{"compound": "clean (110)-oriented InP surface", "system": "neutral Se atom on P's site, 1.47 nm² simulation cell", "method": "r2SCAN+rVV10", "remark": "this method missed its lab check", "segregation energy, 6th atomic layer → first (top) atomic layer (negative = favourable) [eV]": -1.12, "segregation energy from the sixth atomic layer to the second atomic layer, negative if favourable [eV]": -0.53, "segregation energy from the sixth atomic layer to the third atomic layer, negative if favourable [eV]": -0.37, "E_seg(6→4), negative = favourable [eV]": -0.24}
{"compound": "clean (110)-oriented InSb surface", "system": "neutral Bi atom on Sb's site, 1.80 nm² simulation cell", "method": "rev-vdW-DF2//r2SCAN+rVV10", "remark": "r2SCAN+rVV10 missed its lab check", "segregation energy, 6th atomic layer → first (top) atomic layer (negative = favourable) [eV]": -0.25, "segregation energy from the sixth atomic layer to the second atomic layer, negative if favourable [eV]": -0.03, "segregation energy from the sixth atomic layer to the third atomic layer, negative if favourable [eV]": -0.03, "E_seg(6→4), negative = favourable [eV]": -0.01}